DFT results

1. Cu2HgAl2S5 (Cm), Cm order with 53% unlike pairs: MACE-MPA-0 (machine-learned potential) total energy with respect to the Cm configuration with 68% unlike-atom pairs 41.06 meV atom⁻¹